Computed values

According to r2SCAN+rVV10, Si0.5Ge0.5(100)-(2×1) with one H per dimer atom, at an adsorbed HCl amount of 3.3 nm⁻² (1.23 nm² slab cell) (remark: a rebuilt layer, which a real surface needn't reach; from a provisional projection; one random arrangement of the alloy) has a mean ICOHP of the intact back bonds to Ge, Si before the modification (surface Ge bonded to 1 H of the added atoms) of -5.26 eV and a mean ICOHP of the intact back bonds to Ge, Si after the modification (surface Ge bonded to 1 H of the added atoms) of -5.41 eV.